compound	symmetry	system	functional	vibrational energy ħω of C in the fixed host (lowest of three modes) [meV]	vibrational energy ħω of C in the fixed host (middle of three modes) [meV]	vibrational energy ħω of C in the fixed host (highest of three modes) [meV]
TiSi	Pnma	C bound to the Ti vacancy, C coordinated by 2 Si and 3 Ti	r2SCAN meta-GGA	39	87	90